First-principles data

rock-salt hafnium carbide in Fm-3m, cubic | HISS+SOC | DOS within ~0.2 eV of E_F 0.091 states/eV per atom
BaZnGa2Al in I-4m2 | HSE03+SOC (remark: without LO-TO splitting) | highest optical phonon frequency at Γ 248 1/cm
Ag2AuY3 in P-3m1, trigonal | LAK | DOS within ~0.2 eV of E_F 0.631 states/eV per atom
zinc-blende cadmium selenide in F-43m, cubic, +3% strain along the [110] axis, no transverse cell relaxation | SevenNet-l3i5 (machine-learned potential) | ΔE vs. the undeformed cell 5.485 meV atom⁻¹ | σ (uniaxial, tension positive) 1.934 GPa